{"compound": "tetragonal Ga4CoRh3", "space_group": "#123", "system": "(110) face, slab thickness = 8.4 Å", "method": "r²SCAN", "work function [eV]": 4.80}
{"compound": "orthorhombic Sn2Al2GaRhSc3", "space_group": "#38", "system": "(010) face, slab thickness = 12.0 Å", "method": "GGA-PBEsol", "work function [eV]": 3.76}
{"compound": "orthorhombic AgLa2As", "space_group": "#63", "system": "(001) face, slab thickness = 8.8 Å", "method": "GGA-PBEsol", "work function [eV]": 3.09}
{"compound": "monoclinic Sn4Cu2Ni", "space_group": "#12", "system": "(001) face, slab thickness = 5.1 Å", "method": "GGA-PBEsol", "remark": "doubtful", "work function [eV]": 4.36}
{"compound": "monoclinic Sn6AgAu2Pd3", "space_group": "#12", "system": "(100) face, slab thickness = 6.6 Å", "method": "GGA-PBEsol", "work function [eV]": 4.56}
{"compound": "hexagonal RhIrTa", "space_group": "#194", "system": "(10-10) face, slab thickness = 3.8 Å", "method": "vdW-DF2", "work function [eV]": 4.13}
{"compound": "tetragonal AlCo2U2", "space_group": "#127", "system": "(100) face, slab thickness = 7.0 Å", "method": "GGA-PBEsol", "work function [eV]": 3.12}
{"compound": "tetragonal AlGa2Ir3", "space_group": "#123", "system": "(101) face, slab thickness = 8.6 Å", "method": "HSE", "work function [eV]": 4.08}
{"compound": "monoclinic Sn2NbS6", "space_group": "#12", "system": "2D form, number of layers: 1", "method": "HSE06+D3(BJ)", "remark": "doubtful", "work function [eV]": 5.77}
{"compound": "NiPd2", "system": "(001)-oriented slab, roughly 12 Å in thickness, a {110} face of the cubic parent, outermost palladium substituted with platinum", "method": "GGA-PBEsol", "work function [eV]": 5.25}
{"compound": "tetragonal AlPt5", "space_group": "#123", "system": "(110) face, slab thickness = 5.9 Å", "method": "mBEEF", "work function [eV]": 5.55}
{"compound": "TiIrCoGe", "space_group": "I-4m2", "system": "(100) surface, 7.7 Å film", "method": "mBEEF", "work function [eV]": 4.46}